First-principles data

Within r2SCAN-D4/SMD//B3LYP-D4, the aqueous cleavage of the Ga-O bond of GaF2(H2O)-OGa(OH)2(H2O) (a cluster model of Ga2O3) by HF (3 further explicit waters, etchant at 1 mol/L, a path on which the metal first binds the new group) (remark: this method missed its lab check; the metal has fewer neighbors than in many solids, so may react far more easily than its film; the metal may hold too few waters; ωB97M-V's barriers on metals are below measured ones; forms with a further bridge, which can be much lower, were left out) is found to have a free energy of activation ΔG_act (25 °C, max. rise from reactants or any prior minimum) of 19.6 kJ mol⁻¹ and a log10(k_Eyring/s⁻¹) per bond at 25 °C with 1 mol/L etchant of 9.4. the aqueous-phase oxidation of Si(SiH₃)₂(OH)-SiH₃ (a model cluster for silicon) by HO₂⁻ at the Si-Si bond (1 further explicit water, etchant at 1 mol/L, an alternative to the lowest path found, multistep oxidation) was studied in LC-ωPBE-D3(BJ)/SMD//B3LYP-D4 (remark: this method missed its lab check; the vibrations don't confirm a saddle; with so few waters the separated reactants lie too high, so the etchant seems too reactive), where its free energy of activation ΔG_act (25 °C, max. rise from reactants or any prior minimum) equals 38.7 kJ mol⁻¹. Within r2SCAN-D4/SMD//B3LYP-D4, the aqueous cleavage of the Si-O bond of Si(OH)3-OB(OH)3⁻ (a cluster model of borosilicate glass) by OH⁻ (3 further explicit waters, etchant at 1 mol/L, an alternative to the lowest path found, associative path) (remark: this method missed its lab check; continuum solvation is poor at so high a charge) is found to have a free energy of activation ΔG_act (25 °C, max. rise from reactants or any prior minimum) of 67.5 kJ mol⁻¹. Within ωB97M-V/SMD//B3LYP-D4, the aqueous cleavage of the Si-O bond of Si(CH2Cl)(OH)2-OSiH3 (a cluster model of a low-k film or a silane's monolayer) by HF with H3O⁺ (3 additional explicit water molecules, 1 M preassociated etchant, alternative associative pathway, not the lowest path found) (remark: this method missed its lab check; the vibrations don't confirm a saddle) is found to have a free energy of activation ΔG_act (25 °C, max. rise from reactants or any prior minimum) of 70.0 kJ mol⁻¹. the aqueous cleavage of the Si-O bond of Si(OH)F2-OSiH3 (a cluster model of SiO2) by HCl (3 further explicit waters, etchant at 1 mol/L, its parts already together, associative path) was studied in DLPNO-CCSD(T)/CBS//B3LYP-D4 plus ωB97M-V/SMD solvation (remark: this method missed its lab check), where its free energy of activation ΔG_act (25 °C, max. rise from reactants or any prior minimum) equals 84.5 kJ mol⁻¹ and its log10 of the per-bond transition state theory rate in s⁻¹ at 25 °C with 1 M preformed etchant complex equals -2.0. Ga-O bond scission by aqueous OH⁻ in Ga(OH)₂(H₂O)-OSi(OH)₃ (a model cluster for Ga silicate) (3 additional explicit water molecules, 1 M etchant, hydrolysis) was studied in PBE0-D3(BJ)/SMD//B3LYP-D4 (remark: this method missed its lab check; the metal has fewer neighbors than in many solids, so may react far more easily than its film; the metal may hold too few waters; ωB97M-V's barriers on metals are below measured ones; forms with a further bridge, which can be much lower, were left out), where its free energy of activation ΔG_act (25 °C, max. rise from reactants or any prior minimum) equals 61.1 kJ mol⁻¹ and its log10(k_Eyring/s⁻¹) per bond at 25 °C with 1 mol/L etchant equals 2.1. W-O bond breaking by Cl⁻(aq) in WO₃ modeled as a WO₂(OH)-OWO₂OH cluster (with 3 more explicit water molecules and 1 mol dm⁻³ etchant, entering group attaches to the metal first, not the most favourable route found) was studied in ωB97M-V/C-PCM//B3LYP-D4 (remark: this method missed its lab check; the metal has fewer neighbors than in many solids, so may react far more easily than its film; the metal may hold too few waters; ωB97M-V's barriers on metals are below measured ones; forms with a further bridge, which can be much lower, were left out), where its free energy of activation ΔG_act (25 °C, max. rise from reactants or any prior minimum) equals 70.1 kJ mol⁻¹. the B(OH)₂-OSi(OH)₃ + NH₃ reaction in water (B–O cleavage, borosilicate glass cluster model) (extra explicit waters: 3, etchant: 1 M, mechanism: associative) was studied in PBE0-D3(BJ)/SMD//B3LYP-D4 (remark: this method missed its lab check), where its free energy of activation ΔG_act (25 °C, max. rise from reactants or any prior minimum) equals 90.9 kJ mol⁻¹ and its log10(k_Eyring/s⁻¹) per bond at 25 °C with 1 mol/L etchant equals -3.1. the oxidative attack of H₂O₂ on the Ge–Ge bond of the SiGe model cluster GeH(SiH₃)₂-GeH₃ in aqueous solution (concerted oxidation with 3 additional explicit waters, etchant concentration 1 mol L⁻¹) was studied in ωB97M-V/C-PCM//B3LYP-D4 (remark: this method missed its lab check; B3LYP-D4 and ωB97M-V disagree, so the saddle may be misplaced; probably too high, as this functional overestimates saddles with a long O-O bond; ωB97M-V's barriers for Ge and SiGe are far above those from measured etch rates), where its free energy of activation ΔG_act (25 °C, max. rise from reactants or any prior minimum) equals 182.1 kJ mol⁻¹ and its log10(k_Eyring/s⁻¹) per bond at 25 °C with 1 mol/L etchant equals -19.1. silicon–oxygen bond rupture by OH⁻ together with N(CH₃)₄⁺ in water for the Si(OSiH₃)₂(CH₃)–OSiH₃ cluster representing a low-k organosilicate (3 additional explicit water molecules, 1 M preassociated etchant, associative pathway) was studied in r2SCAN-D4/SMD//B3LYP-D4 (remark: this method missed its lab check), where its free energy of activation ΔG_act (25 °C, max. rise from reactants or any prior minimum) equals 55.2 kJ mol⁻¹ and its log10 of the per-bond transition state theory rate in s⁻¹ at 25 °C with 1 M preformed etchant complex equals 3.1. the breaking of the Si–Cl bond in SiCl₃-Cl by aqueous HF₂⁻ (extra explicit waters: 3, etchant: 1 M, mechanism: associative) was studied in ωB97M-V/SMD//B3LYP-D4 (remark: this method missed its lab check), where its free energy of activation ΔG_act (25 °C, max. rise from reactants or any prior minimum) equals 41.6 kJ mol⁻¹, its log10(k_Eyring/s⁻¹) per bond at 25 °C with 1 mol/L etchant equals 5.5 and its log_10 of the per-bond second-order Eyring rate constant (M⁻¹ s⁻¹) at 25 °C in the dilute limit equals 5.5. neutral Ga–P bond hydrolysis in Ga(OH)₂(H₂O)–PH₂ (GaP cluster model) in water (extra explicit H2O: 3, medium: pure water, reaction: hydrolysis) was studied in PBE0-D3(BJ)/SMD//B3LYP-D4 (remark: this method missed its lab check; the metal has fewer neighbors than in many solids, so may react far more easily than its film; the metal may hold too few waters; ωB97M-V's barriers on metals are below measured ones), where its free energy of activation ΔG_act (25 °C, max. rise from reactants or any prior minimum) equals 58.0 kJ mol⁻¹ and its log10 of the per-bond transition state theory rate in s⁻¹ at 25 °C in pure H2O equals 2.6. Within ωB97M-V/C-PCM//B3LYP-D4, the Sn-O bond-breaking step in wet etching of a tin-oxo resist by aqueous NH₃ (cluster model Sn(CH₃)(OH)₂-OSn(OH)₂CH₃) (3 added explicit waters, c(etchant) = 1 mol/L, via initial addition of the new group to the metal) (remark: this method missed its lab check; the metal has fewer neighbors than in many solids, so may react far more easily than its film; the metal may hold too few waters; ωB97M-V's barriers on metals are below measured ones; forms with a further bridge, which can be much lower, were left out) is found to have a free energy of activation ΔG_act (25 °C, max. rise from reactants or any prior minimum) of 30.6 kJ mol⁻¹ and a log10(k_Eyring/s⁻¹) per bond at 25 °C with 1 mol/L etchant of 7.4. the aqueous cleavage of the Si-N bond of SiH-NH at a corner of the cage Si4(NH)6, whose other corners bear H (a cluster model of silicon nitride) by acid hydrolysis with H3O⁺ (extra explicit waters: 3, etchant: 1 M, mechanism: associative) was studied in LC-ωPBE-D3(BJ)/SMD//B3LYP-D4 (remark: this method missed its lab check; rough, as its top isn't a saddle; ωB97M-V's Si-N barriers are far below those from measured etch rates), where its free energy of activation ΔG_act (25 °C, max. rise from reactants or any prior minimum) equals 6.7 kJ mol⁻¹ and its log10(k_Eyring/s⁻¹) per bond at 25 °C with 1 mol/L etchant equals 11.6. the Si-N cleavage reaction in silicon nitride wet etching by aqueous OH⁻ (model cluster Si(OH)₃-NHSiH₃) (with 3 extra explicit water molecules and 1 M etchant, via an associative route other than the lowest route identified) was studied in LC-ωPBE-D3(BJ)/SMD//B3LYP-D4 (remark: this method missed its lab check; ωB97M-V's Si-N barriers are far below those from measured etch rates), where its free energy of activation ΔG_act (25 °C, max. rise from reactants or any prior minimum) equals 58.9 kJ mol⁻¹. the Si–Ge oxidation reaction between HO₂⁻ and the Si(SiH₃)₂(OH)–GeH₃ molecular cluster model of SiGe in aqueous solution (multistep oxidation in 1 M etchant with 3 extra explicit solvent waters) was studied in ωB97M-V/SMD//B3LYP-D4 (remark: this method missed its lab check; ωB97M-V's barriers for Ge and SiGe are far above those from measured etch rates), where its free energy of activation ΔG_act (25 °C, max. rise from reactants or any prior minimum) equals 22.6 kJ mol⁻¹ and its log10(k_Eyring/s⁻¹) per bond at 25 °C with 1 mol/L etchant equals 8.8. the aqueous oxidation of the Si-Si bond of SiH(OH)-SiH2 in the ring SiH(OH)(SiH2)4 (a cluster model of amorphous silicon) by H2O2 (explicit solvation by 3 extra H2O, etchant conc. 1 M, nonconcerted oxidation, alternate mechanism to the lowest found) was studied in ωB97M-V/SMD//B3LYP-D4 (remark: this method missed its lab check), where its free energy of activation ΔG_act (25 °C, max. rise from reactants or any prior minimum) equals 87.1 kJ mol⁻¹. the aqueous-phase hydrolysis of the Si-C linkage by H₃O⁺ in the Si(CH₃)₂(OH)-CH₃ cluster representing a low-κ organosilicate dielectric (explicit solvation by 3 extra waters, 1 molar etchant, dissociative channel) was studied in ωB97M-V/C-PCM//B3LYP-D4 (remark: this method missed its lab check; probably too high, as the hydronium must stay beside the bond), where its free energy of activation ΔG_act (25 °C, max. rise from reactants or any prior minimum) equals 159.0 kJ mol⁻¹ and its log10(k_Eyring/s⁻¹) per bond at 25 °C with 1 mol/L etchant equals -15.1. the aqueous cleavage of the Si-C bond of Si(CH3)2(OH)-CH3 (a cluster model of a low-k organosilicate) by water (3 further explicit waters, in pure water, an alternative to the lowest path found, direct path with no adduct) was studied in ωB97M-V/SMD//B3LYP-D4 (remark: this method missed its lab check), where its free energy of activation ΔG_act (25 °C, max. rise from reactants or any prior minimum) equals 211.0 kJ mol⁻¹. OH⁻ attack on an Al(OH)F(H₂O)-OAl(OH)₂(H₂O) cluster representing Al₂O₃ with Al–O bond rupture in aqueous medium (3 additional explicit water molecules, 1 M etchant, hydrolysis) was studied in ωB97M-V/C-PCM//B3LYP-D4 (remark: this method missed its lab check; the metal has fewer neighbors than in many solids, so may react far more easily than its film; the metal may hold too few waters; ωB97M-V's barriers on metals are below measured ones; forms with a further bridge, which can be much lower, were left out), where its free energy of activation ΔG_act (25 °C, max. rise from reactants or any prior minimum) equals 29.1 kJ mol⁻¹ and its log10(k_Eyring/s⁻¹) per bond at 25 °C with 1 mol/L etchant equals 7.7. aqueous-phase Si-O bond scission by HF in the SiGe oxide model cluster SiF₃-OGe(OH)₃ (extra explicit waters: 3, etchant: 1 M, mechanism: associative) was studied in r2SCAN-D4/SMD//B3LYP-D4 (remark: this method missed its lab check), where its free energy of activation ΔG_act (25 °C, max. rise from reactants or any prior minimum) equals 28.0 kJ mol⁻¹ and its log10(k_Eyring/s⁻¹) per bond at 25 °C with 1 mol/L etchant equals 7.9. hydrolytic cleavage of the silicon–oxygen bond of the SiO₂ model compound SiF₃-OSi(OH)F₂ by H₃O⁺ in aqueous acid (extra explicit waters: 3, etchant: 1 M, mechanism: associative) was studied in r2SCAN-D4/SMD//B3LYP-D4 (remark: this method missed its lab check; probably too high, as the hydronium must stay beside the bond), where its free energy of activation ΔG_act (25 °C, max. rise from reactants or any prior minimum) equals 60.7 kJ mol⁻¹ and its log10(k_Eyring/s⁻¹) per bond at 25 °C with 1 mol/L etchant equals 2.2. the hydrolytic cleavage of Si(CH₃)(OH)₂-OSiH₃ (model cluster for low-k SiOCH) at its Si–O bond with the aid of H₃PO₄ in aqueous medium (adduct-free direct alternative to the lowest reaction path identified, at 1 M etchant with 3 more explicit waters) was studied in LC-ωPBE-D3(BJ)/SMD//B3LYP-D4 (remark: this method missed its lab check), where its free energy of activation ΔG_act (25 °C, max. rise from reactants or any prior minimum) equals 100.7 kJ mol⁻¹. Within LC-ωPBE-D3(BJ)/SMD//B3LYP-D4, the attack of HF₂⁻, accompanied by NH₄⁺, that cleaves the Si–O bond of Si(OH)₂F-OSi(OH)₃ (a molecular model of SiO₂) in water (3 additional explicit water molecules, 1 M preassociated etchant, associative pathway) (remark: this method missed its lab check) is found to have a free energy of activation ΔG_act (25 °C, max. rise from reactants or any prior minimum) of 50.1 kJ mol⁻¹ and a log10 of the per-bond transition state theory rate in s⁻¹ at 25 °C with 1 M preformed etchant complex of 4.0. Within r2SCAN-D4/SMD//B3LYP-D4, the aqueous cleavage of the Ge-Ge bond of GeH3-GeH3 (a cluster model of germanium) by water (3 further explicit waters, in pure water, direct path with no adduct) (remark: this method missed its lab check; rough, as its top isn't a saddle; ωB97M-V's barriers for Ge and SiGe are far above those from measured etch rates) is found to have a free energy of activation ΔG_act (25 °C, max. rise from reactants or any prior minimum) of 165.3 kJ mol⁻¹ and a log10 of the per-bond transition state theory rate in s⁻¹ at 25 °C in pure H2O of -16.2. the aqueous cleavage of the Si-O bond of Si(OH)F2-OH by water (3 further explicit waters, in pure water, an alternative to the lowest path found, associative path) was studied in ωB97M-V/C-PCM//B3LYP-D4 (remark: this method missed its lab check; the vibrations don't confirm a saddle), where its free energy of activation ΔG_act (25 °C, max. rise from reactants or any prior minimum) equals 76.2 kJ mol⁻¹. Within r2SCAN-D4/SMD//B3LYP-D4, the aqueous oxidation of the Si-Si bond of Si(OSiH3)2(SiH3)-SiH3 (a cluster model of silicon under its native oxide) by HO2⁻ (multistep oxidation in 1 M etchant with 3 extra explicit solvent waters) (remark: this method missed its lab check; rough, as its top isn't a saddle) is found to have a free energy of activation ΔG_act (25 °C, max. rise from reactants or any prior minimum) of 22.5 kJ mol⁻¹ and a log10(k_Eyring/s⁻¹) per bond at 25 °C with 1 mol/L etchant of 8.8. the aqueous cleavage of the Y-O bond of Y(OH)2(H2O)-OY(OH)2(H2O) (a cluster model of Y2O3) by HF2⁻ (3 further explicit waters, etchant at 1 mol/L, a path on which the metal first binds the new group) was studied in r2SCAN-D4/SMD//B3LYP-D4 (remark: this method missed its lab check; the metal has fewer neighbors than in many solids, so may react far more easily than its film; the metal may hold too few waters; ωB97M-V's barriers on metals are below measured ones; forms with a further bridge, which can be much lower, were left out), where its free energy of activation ΔG_act (25 °C, max. rise from reactants or any prior minimum) equals 38.9 kJ mol⁻¹ and its log10(k_Eyring/s⁻¹) per bond at 25 °C with 1 mol/L etchant equals 6.0. the oxidation of the Si-Si bond in the silicon cluster model Si(SiH₃)₂(OH)-SiH₃ by H₂O₂ in aqueous solution (alternative to the lowest reaction path found, via single-step oxidation, 2 extra explicit waters, c(etchant) = 1 mol/L) was studied in PBE0-D3(BJ)/SMD//B3LYP-D4 (remark: this method missed its lab check), where its free energy of activation ΔG_act (25 °C, max. rise from reactants or any prior minimum) equals 99.1 kJ mol⁻¹. Within ωB97M-V/SMD//B3LYP-D4, hydrolytic cleavage of the silicon–oxygen bond of the SiO₂ model compound Si(OH)₃-OSiF₃ by H₃O⁺ in aqueous acid (extra explicit waters: 3, etchant: 1 M, mechanism: associative) (remark: this method missed its lab check; probably too high, as the hydronium must stay beside the bond) is found to have a free energy of activation ΔG_act (25 °C, max. rise from reactants or any prior minimum) of 80.1 kJ mol⁻¹, a log10(k_Eyring/s⁻¹) per bond at 25 °C with 1 mol/L etchant of -1.2 and a log_10 of the per-bond second-order Eyring rate constant (M⁻¹ s⁻¹) at 25 °C in the dilute limit of -1.2. Within r2SCAN-D4/SMD//B3LYP-D4, the Ge–Si oxidation reaction between HO₂⁻ and the GeH(SiH₃)F–SiH₃ molecular cluster model of SiGe in aqueous solution (multistep oxidation in 1 M etchant with 3 extra explicit solvent waters) (remark: this method missed its lab check; ωB97M-V's barriers for Ge and SiGe are far above those from measured etch rates) is found to have a largest free energy barrier at 25 °C measured from the reactants or any preceding on- or off-pathway minimum of 39.0 kJ mol⁻¹ and a log10(k_Eyring/s⁻¹) per bond at 25 °C with 1 mol/L etchant of 6.0. Within r2SCAN-D4/SMD//B3LYP-D4, the aqueous cleavage of the Si-Si bond of SiH2(OH)-SiH2PH2 (a cluster model of phosphorus-doped silicon) by OH⁻ (3 further explicit waters, etchant at 1 mol/L, associative path) (remark: this method missed its lab check) is found to have a free energy of activation ΔG_act (25 °C, max. rise from reactants or any prior minimum) of 53.5 kJ mol⁻¹ and a log10(k_Eyring/s⁻¹) per bond at 25 °C with 1 mol/L etchant of 3.4.